Compound, Case, Method, Remark, Bader charge of the reacting Si atom at the transition state [e], Bader charge of the reacting H atom at the transition state [e]
a-SiO2 (4.1 OH/nm²), "reaction phenol → OPh* + H* (by O-H scission, opening one of the surface's Si-O bonds), 1.45 nm² cell", r2SCAN+rVV10, one patch of a glass that a learned potential made; the slab has a lower form, 3.35, 0.65